Simulation summary

Au5Mo (space group Cmmm); LDA (remark: not the ground state); magnetization M 0.29 μB per atom
Ru3LiC (space group Pm-3m); r2SCAN; frequency of the lowest Γ-point optical mode (negative values denote imaginary frequencies) -105.1 1/cm